orthorhombic Hg3PbTe4 (Amm2); vdW-DF; formation energy: -0.2 eV/atom
tetragonal WCo2Si3 (P-4m2); hybrid DFT (HSE06); formation energy: -0.2 eV/atom
tetragonal Nb4Ta (I4/m); MACE-MPA-0 (machine-learned potential); formation energy: 0.0 eV/atom
tetragonal PbHgSe2 (P-4m2); vdW-DF-cx; formation energy: -0.1 eV/atom
tetragonal PbHf2 (I4/mcm); hybrid DFT (HSE06); formation energy: -0.1 eV/atom
WPd3 (Pm-3n); PET-OMat-S (machine-learned potential); formation energy: 0.0 eV/atom
Au3PS4 (I-42m); PET-OMat-S (machine-learned potential); formation energy: 0.0 eV/atom
tetragonal BiAlCo2Ta2 (I-42d); vdW-DF2; formation energy: -0.1 eV/atom
orthorhombic RhTa (Pmma); AM05 (remark: doubtful: it includes the strain energy of another functional's geometry); formation energy: -0.5 eV/atom
orthorhombic CaSO (Imm2); DFT (r2SCAN); formation energy: -1.9 eV/atom
orthorhombic GaTlLi2Se4 (Ama2); DFT (r2SCAN) (remark: doubtful: it includes the strain energy of another functional's geometry); formation energy: -0.9 eV/atom
orthorhombic PbZnCu2S4 (Ama2); DFT (PBEsol); formation energy: -0.3 eV/atom
tetragonal Zr3Hf2N5 (I4/mmm); DFT (PBEsol); formation energy: -2.0 eV/atom
monoclinic vanadium triiodide (VI3) (C2/m); rVV10; formation energy: -0.9 eV/atom; vs experiment: VI3 (phase not stated): formation enthalpy = -64.7 kcal/mol (298 K)
hexagonal TlY2RbSe4 (P-6m2); DFT (PBEsol); formation energy: -1.6 eV/atom
orthorhombic YBa4SbSe8 (Cmmm); SCAN (remark: doubtful: it includes the strain energy of another functional's geometry); formation energy: -1.7 eV/atom
Sr4GeTeSe4 (I4/m); hybrid DFT (HSE06) (remark: doubtful: it includes the strain energy of another functional's geometry); formation energy: -1.7 eV/atom
rhombohedral In2ZnGeO6 (R3); MACE-MPA-0+D3(BJ) (machine-learned potential); formation energy: -1.8 eV/atom
monoclinic Ga6BN2As5 (Cm); DFT (r2SCAN); formation energy: -0.2 eV/atom
monoclinic Al2In3Sb3P2 (C2/m); PET-MAD-S 1.6 (machine-learned potential); formation energy: -0.1 eV/atom
tetragonal CoCuLaP2 (I-4m2); DFT (PBEsol); formation energy: -0.9 eV/atom
Hf2MnIr2NiAl2 (P-4m2); BLYP (remark: doubtful: it includes the strain energy of another functional's geometry); formation energy: -0.8 eV/atom
orthorhombic Fe3Ni4Co (Cmm2); DFT (r2SCAN) (remark: doubtful: it includes the strain energy of another functional's geometry); formation energy: 0.0 eV/atom
trigonal InGeTe3 (P-31m); vdW-DF2 (remark: doubtful: it includes the strain energy of another functional's geometry); formation energy: -0.1 eV/atom